DFT results

Calculations on monoclinic Ca2ScMoO6 in P2_1/c with r2SCAN+U yield a mean Bader basin volume (Ca) of 11.6 Å³, a mean Bader basin volume (Sc) of 8.2 Å³, a mean Bader basin volume (Mo) of 9.2 Å³ and a mean Bader basin volume (O) of 13.3 Å³.
Calculations on monoclinic Ca2CoO4 in P2_1/c with r2SCAN+U yield an electron effective mass of 46.00 m_e.